Calculated properties

Compound & Space group & Method & NLO coefficient d_powder [pm/V] & Maximum second-order NLO coefficient d for co-polarized fundamental and SH waves [pm/V] & Miller δ [pm/V] \\
\hline
Zn3Se2S & Cc & r²SCAN & 14.8 & 20.3 & 0.113 \\